{"formula": "pristine RuAl (110) facet", "case": "surface Ru atom (bonded to 6 Al and 4 Ru, and to N and Si of the adsorbate; 0.2 Å above the adsorbate-free surface's top heavy atom; one of 2 alike) beside intact adsorbed SiH2(NMe2)2, surface coverage 1.00 nm⁻²", "xc": "r2SCAN ΔSCF on r2SCAN+rVV10 geometries", "remark": "its lab check passed, but had no case like this; its calibration, in a metal, may not carry over; at best metastable, as a reacted form is lower", "Ru 3d5/2 binding energy (referenced to the Fermi level, calibrated to one measured line) [eV]": 279.02}
{"formula": "Ru(0001)-(2×2) with 0.25 ML of O in hcp sites", "case": "surface Ru atom (bonded to 9 Ru, and to I of the adsorbate; 1.2 Å below the adsorbate-free surface's top heavy atom; one of 5 alike) beside reacted TiI4 (split into ITi (on O and Ru) and 3 × I (on Ru)), surface coverage 0.99 nm⁻²", "xc": "r2SCAN ΔSCF on r2SCAN+rVV10 geometries", "remark": "its lab check passed, but had no case like this; other products may be lower", "Ru 3d5/2 binding energy (referenced to the Fermi level, calibrated to one measured line) [eV]": 279.67, "Ru 3d5/2 relative binding energy (substrate line set to zero) [eV]": -0.32, "ΔBE_initial(Ru 3d5/2) vs. substrate peak [eV]": -0.27, "final-state (screening) contribution to the Ru 3d5/2 binding energy shift from the substrate line [eV]": -0.05}